[DFT (r2SCAN)] Sc2ZnSb4 (P-4m2), ε_biax = +1.6% in the (001) plane: mean in-plane stress, positive in tension = 1.547 GPa
[optPBE-vdW] ordered Ba0.75Sr0.25CuO2 (Cm), ε_biax = +2% in the (010) plane: mean in-plane stress, positive in tension = 2.996 GPa
[PET-OMat-S+D3(BJ) (machine-learned potential)] ordered Ac2Si0.5Ge0.5I2 (P2/m), ε_biax = -1.2% in the (001) plane: mean in-plane stress, positive in tension = -0.653 GPa
[MACE-MPA-0+D3(BJ) (machine-learned potential)] ZnAc2O4 (I4/mmm), ε_biax = +1% in the (001) plane: mean in-plane stress, positive in tension = 2.366 GPa
[DFT-PBEsol] Sr2Zn3Ga4Si (P-4m2), -1.6% biaxial strain in the (001) plane: mean in-plane stress, positive in tension = -1.454 GPa
[DFT-PBEsol] AgNi2VS4 (P-42m), ε_biax = +1% in the (001) plane: mean in-plane stress, positive in tension = 1.030 GPa
[DFT-PBEsol] CaZrSiGeO7 (P1), -2.4% biaxial strain in the (001) plane, other dimensions held: mean in-plane stress, positive in tension = -7.325 GPa
[DFT-PBEsol] ordered In0.8Ga0.2As0.2Sb0.8 (Imm2), ε_biax = +1.6% in the (001) plane: mean in-plane stress, positive in tension = 0.934 GPa
[DFT-PBEsol] InBi (P4/nmm), -1.2% biaxial strain in the (100) plane: mean in-plane stress, positive in tension = -0.641 GPa
[DFT (r2SCAN)] TaRuCoGa (F-43m), -1% biaxial strain in the (111) plane: mean in-plane stress, positive in tension = -4.425 GPa
[mBEEF] In6N4PAs (P3m1), ε_biax = -2% in the (0001) plane: mean in-plane stress, positive in tension = -3.438 GPa
[DFT (r2SCAN)] ordered HfGe0.5Si0.5O4 (I-4), ε_biax = +1.5% in the (001) plane: mean in-plane stress, positive in tension = 7.426 GPa